First-principles data

| compound | space group | theory | shallow-donor binding energy in the hydrogenic effective-mass approximation [meV] | donor Bohr radius [angstrom] | static relative permittivity ε$_{r}$ screening a point charge |
|---|---|---|---|---|---|
| Ag2In2TeS3 | C2 | r²SCAN | 14.5 | 46.7 | 10.6 |
| Cu$_{2}$ZnSiSe$_{2}$S$_{2}$ | C2, no. 5 | r²SCAN | 29.2 | 25.4 | 9.7 |
| rhombohedral perovskite lanthanum aluminate | - | r²SCAN | 21.54 | 12.2 | 26.9 |
| orthopyroxene magnesium metagermanate | - | r²SCAN | 119.4 | 7.9 | 7.8 |
| chalcopyrite lithium indium telluride | - | r2SCAN+rVV10 | 43.1 | 18.6 | 9.1 |
| ZnInAsSe | R3m, no. 160 | r2SCAN+rVV10 | 5.9 | 99.4 | 12.4 |
| CuGa$_{5}$Se$_{8}$ | C2, no. 5 | r2SCAN+rVV10 | 15.8 | 40.4 | 11.2 |
| ordered CdSe$_{0.2}$S$_{0.8}$ | I-4m2, no. 119 | r2SCAN+rVV10 | 24.4 | 32.3 | 9.1 |
| RbYZnS$_{3}$ | Cmcm, no. 63 | r2SCAN+rVV10 | 164.03 | 4.9 | 9.6 |
| ordered Mg$_{0.2}$Zn$_{0.8}$O | P3m1, no. 156 | r²SCAN | 63.8 | 13.4 | 8.3 |
| AlSiTe | R-3m | r²SCAN | 227.0 | 3.56 | 8.8 |
| Na2TlSb | Fm-3m | r2SCAN+rVV10 | 0.1 | 563.1 | 156.3 |
| Cu$_{3}$Ga$_{3}$Te$_{4}$Se$_{2}$ | C2, no. 5 | r2SCAN+rVV10 | 6.3 | 87.0 | 13.1 |
| Na2Hg2Se3 | C2/c | r²SCAN | 4.0 | 80.2 | 22.5 |
| chalcopyrite zinc silicon phosphide | - | r²SCAN | 45.3 | 13.8 | 11.2 |
| NaCaRhH$_{6}$ | F-43m, no. 216 | r²SCAN | 132.68 | 6.7 | 8.5 |